formula; symmetry; theory; remark; E_f [eV atom⁻¹]
TiMo2CN2; P3m1; GGA-PBEsol; -; -0.7
Ca3Ag2Zn2P4; P-3m1; mBEEF; doubtful: it includes the strain energy of another functional's geometry; -0.8
La3P2Te; #71; WC; -; -1.6
BaPd2Ge; R-3m; optB88-vdW; -; -0.6
MnFe2Al; Fm-3m; MS-B86bl; not the ground state; -0.2
Cu2TlBSe4; I-4; r2SCAN meta-GGA; -; -0.2
Ti3InN2; #194; SevenNet-l3i5 (machine-learned potential); -; -1.3
ordered ScSe0.75S0.25; #221; revTPSS; -; -1.8
Lu3Sc3TaO12; #146; HSE06 hybrid DFT; -; -3.4
NaSr2LiCl6; R3; DFT-LDA; doubtful: it includes the strain energy of another functional's geometry; -2.4
BiSb3SeTe5; R3m; optB88-vdW; doubtful: it includes the strain energy of another functional's geometry; -0.2
LiNbO3-type ZnGeO3; -; RPA@r2SCAN; -; -1.8